DFT results

When Pb2CrO5 (C2/m) is calculated with r²SCAN, the principal EFG component Vzz at the Cr site is -1.19 ×10²¹ V/m², the Cr quadrupolar asymmetry parameter ηQ is 0.41, the Cr quadrupolar coupling magnitude is 4.32 MHz and the highest-frequency Cr NQR line is 2.22 MHz.

When Y3CoGa3Ge2 (P-62m) is calculated with r²SCAN, the Y 4d orbital occupancy per atom is 2.2, the occupied Y 4d band center relative to the Fermi level is -2.80 eV, the Co 3d orbital occupancy per atom is 7.9, the occupied Co 3d band center relative to the Fermi level is -1.86 eV, the Ga 4s orbital occupancy per atom is 1.1 and the occupied Ga 4s band center relative to the Fermi level is -7.00 eV.

When VRuBi (P4/nmm) is calculated with r²SCAN+rVV10, the V/N is 18 Å3/atom.

When K2Li2ThO4 (C2/m) is calculated with r²SCAN, the density-of-states mass of conduction electrons is 0.56 mₑ, the conduction band effective density of states Nc at 300 K is 1e+19 cm^-3, the ΔE to next CB is 0.99 eV, the hole eff. mass is 3.6 mₑ, the m*_DOS,h is 5.4 mₑ and the Nv at 300 K is 3.1e+20 cm^-3.

We ran r²SCAN on MgTi4GaC2 (P-6m2) and found that its mean Mg Bader volume is 12.0 Å^3, its mean Ti Bader volume is 13.1 Å^3, its mean Ga Bader volume is 22.2 Å^3 and its mean C Bader volume is 14.3 Å^3.

When Bi2SnS4 (C2/m) is calculated with r²SCAN+rVV10, the mean net atomic charge of Bi from Bader analysis is 1.35 e, the mean net atomic charge of Sn from Bader analysis is 1.13 e and the mean net atomic charge of S from Bader analysis is -0.96 e.

When CaPtAl2Si (I4mm) is calculated with r²SCAN, the formation energy is -0.9 eV/atom.

When La2IrCuSn4 (Amm2) is calculated with r²SCAN, the calculated E_gap with SO coupling is 0.00 eV.

We ran r²SCAN on Ag9BS6 (P1) and found that its Ag 4d orbital occupancy per atom is 9.8, its VBM-referenced center of mass of the occupied Ag 4d partial DOS is -3.66 eV, its B 2p orbital occupancy per atom is 2.3, its S 3p orbital occupancy per atom is 4.8 and its VBM-referenced center of mass of the occupied S 3p partial DOS is -3.22 eV.

When Ti2PdCu2 (P4/nmm) is calculated with r²SCAN, the formation energy is -0.3 eV/atom.

When La3NiCu3 (C2/m) is calculated with r²SCAN, the mean net atomic charge of La from Bader analysis is 1.22 e, the mean net atomic charge of Ni from Bader analysis is -0.87 e and the mean net atomic charge of Cu from Bader analysis is -0.93 e.

When CsSrDyCl6 (P312) is calculated with r²SCAN+rVV10, the density-of-states mass of conduction electrons is 8.1 mₑ, the conduction band effective density of states Nc at 300 K is 5.7e+20 cm^-3, the ΔE to next CB is 0.00 eV, the hole eff. mass is 11 mₑ, the m*_DOS,h is 11 mₑ and the Nv at 300 K is 8.9e+20 cm^-3.

When Sr6CaMn4O13 (P21) is calculated with HSE06, the calculated VBM–CBM gap is 3.6 eV.

We ran r²SCAN on NaAgIrF6 (P-31c) and found that its Ag 4d orbital occupancy per atom is 9.9, its VBM-referenced center of mass of the occupied Ag 4d partial DOS is -1.45 eV, its Ir 5d orbital occupancy per atom is 6.5, its VBM-referenced center of mass of the occupied Ir 5d partial DOS is -3.43 eV, its F 2p orbital occupancy per atom is 5.6 and its VBM-referenced center of mass of the occupied F 2p partial DOS is -4.96 eV.

When KCO2N5 (P21/c) is calculated with r²SCAN, the bandgap pressure coefficient αP is -62.0 meV/GPa, the calculated band-gap deformation potential dE_g/d ln V is 0.83 eV, the calculated change in the smallest direct energy gap per unit volumetric strain is 0.87 eV and the bulk modulus (K) is 13.4 GPa.

We ran r²SCAN on La3RhAu2 (C2/m) and found that its reflectivity at 450 nm is 41 %, its reflectivity at 550 nm is 57 %, its reflectivity at 633 nm is 75 % and its reflectivity at 650 nm is 74 %.